| crystal | symmetry | system | theory | remark | result |
|---|---|---|---|---|---|
| tetragonal MgLaY | I4mm | - | HSEsol | - | DOS within ~0.2 eV of E_F 0.999 states/eV per atom; average band velocity magnitude at E_F 2.357 10⁵ m/s |
| monoclinic ordered GeSb2Se0.5Te3.5 | Pm | neutral Sb_Ge defect (site 1 of 2), 28-atom simulation cell | HSE06 hybrid DFT | - | computed widest band gap in the vicinity of the Fermi level 0.241 eV; computed HOMO-LUMO gap 0.000 eV |
| orthorhombic ordered GeSe0.5Te0.5 | Pmc21 | two-dimensional (2D) nanosheet, 1-layer | MS1 | - | CBM depth below vacuum 3.37 eV |
| NaLaTiO4 | P4/nmm | - | DFT-LDA | - | computed band-gap energy 2.51 eV |
| CsKTe | P4/nmm | - | r2SCAN meta-GGA | - | bulk modulus K 13 GPa |
| orthorhombic La2AlSi(010) | Pmc21 | slab thickness = 12.1 Å | rev-vdW-DF2 | - | vacuum work function 3.48 eV |
| Y2AuP2O | C2/m | (110) surface, 11.5 Å film | r2SCAN meta-GGA | - | ionization potential 3.42 eV |
| tetragonal Mg3VRh4(110) | P4/mmm | slab thickness = 10.8 Å | SCAN+rVV10 | - | net spin moment 0.08 Bohr magnetons per atom |
| orthorhombic La4Te7 | Cmm2 | Br_Te defect (5-fold site), on 1 of 21 sublattice sites | PET-MAD-S 1.6 (machine-learned potential) | - | substitution energy -0.75 eV |
| orthorhombic AgCuAu2Sn2(001) | Immm | slab thickness = 6.8 Å | LDA (VWN) | doubtful: it includes the strain energy of another functional's geometry | γ_surf 0.84 J/m2 |
| tetragonal CaAu2In2(100) | I4/mmm | slab thickness = 6.5 Å | r2SCAN meta-GGA | - | vacuum work function 3.79 eV |
| trigonal Hf2NiCu3Al2(11-20) | P3m1 | slab thickness = 10.4 Å | r2SCAN meta-GGA | - | γ_surf 2.11 J/m2 |
| orthorhombic BiIO4 | Pca21 | H_O defect (site 2 of 4), on 1 of 16 sublattice sites | r²SCAN+D3(BJ) | - | substitution energy 3.32 eV |
| TaRhP | Pnma | (010) surface, 3.7 Å film | rev-vdW-DF2 | - | DOS within ~0.2 eV of E_F 0.634 states/eV per atom |
| scheelite-type potassium perruthenate | - | - | PBEsol+DMFT | - | largest persistent d-electron local moment in the paramagnet 0.539 μB; highest instantaneous on-site magnetic moment of the d electrons 1.719 μB; effective mass enhancement 1.467 |
| trigonal PtNi3Cu2Al4 | P3m1 | - | r²SCAN+rVV10 | - | formation energy per atom -0.43 eV per atom |
| tetragonal ordered Ba0.25Ca0.75Se(110) | P4/mmm | slab thickness = 9.2 Å | rev-vdW-DF2 | - | CBM depth below vacuum 2.44 eV |
| hexagonal Zr4GaGeC2 | P-6m2 | neutral Zr_i defect, 32-atom supercell, elemental reference states | HSE06 hybrid DFT | doubtful: it includes the strain energy of another functional's geometry | formation enthalpy 1.39 eV |
| tetragonal aluminum | I4/mmm | substitutional vanadium, on 1 of 36 sublattice sites | LAK | doubtful: it includes the strain energy of another functional's geometry | substitution energy -0.67 eV |
| hexagonal HfTaB4(11-20) | P6/mmm | slab thickness = 6.2 Å | rMS-RPBEl | doubtful: it includes the strain energy of another functional's geometry | γ_surf 2.95 J/m2 |
| rhombohedral LaY2B6 | R-3m | - | vdW-DF-C09 | - | formation energy per atom -0.55 eV per atom |
| Fe3Co4 | - | (001) film, about 10 Å thick ({100} on the underlying cubic axes) | DFT-LDA | - | net spin moment 2.10 Bohr magnetons per atom |
| rhombohedral Ge3Si6C | R3m | - | SevenNet-l3i5 (machine-learned potential) | without LO-TO splitting | highest Γ-point phonon frequency 685 cm-1 |
| ScHfAg | Pnma | (001) surface, 18.1 Å film | DFT (PBEsol) | - | DOS within ~0.2 eV of E_F 1.505 states/eV per atom |
| TiSn3S7Se | R3m | Bi substituting for Sn, 1 in 6 | HSE06 hybrid DFT | - | computed HOMO-LUMO gap 0.000 eV |
| tetragonal TaMo2CrN2 | P4mm | - | MS0 | - | DOS within ~0.4 eV of E_F 0.331 states/eV per atom; spin polarization ratio near the Fermi energy 6.92 %; maximum local spin moment 2.129 μB |
| MgCu4P2 | - | (001) film, about 9 Å thick (on the ordered crystal's own axes), with Ca for the outermost Mg | DFT (PBEsol) | - | computed band-gap energy 0.00 eV |
| TiMo5PtAl | Pmm2 | - | r2SCAN meta-GGA | - | DOS within ~0.4 eV of E_F 0.917 states/eV per atom; VRH shear modulus G 101.6 GPa; Young's modulus (Voigt–Reuss–Hill average) 266.7 GPa; Poisson's ratio (Voigt–Reuss–Hill average) 0.313; isotropic aggregate V_P 6.071 km s⁻¹; isotropic aggregate V_S 3.169 km s⁻¹ |
| monoclinic Ba2Sr6Ca(001) | C2/m | slab thickness = 11.9 Å | r²SCAN+SOC | - | DOS within ~0.2 eV of E_F 1.543 states/eV per atom |
| rhombohedral Sr3Ag2 | R-3 | - | r²SCAN+SOC | - | DOS within ~0.4 eV of E_F 0.720 states/eV per atom |
| orthorhombic Cs2Pt2NiSe4(110) | Fmmm | slab thickness = 5.7 Å | r²SCAN+rVV10 | - | CBM depth below vacuum 3.38 eV |
| CaYAuGe | F-43m | Si substituting for Ge, 1 in 8 | optB88-vdW | - | DOS within ~0.4 eV of E_F 0.351 states/eV per atom |